cubic Br₆Cs₂Np in No. 225 by PBEsol+U (remark: not the ground state) → highest spin magnetic moment among all atomic sites 3.314 μ_B
rhombohedral MgSe₂Zn in No. 160, +1.6% equibiaxial strain in (101̄0) by HSE06 hybrid DFT → computed direct band gap 2.520 eV, hole effective mass (harmonic mean over directions) 0.422 m0, strain-induced change in total energy 3.621 meV per atom, average in-plane stress (tensile positive) 1.451 GPa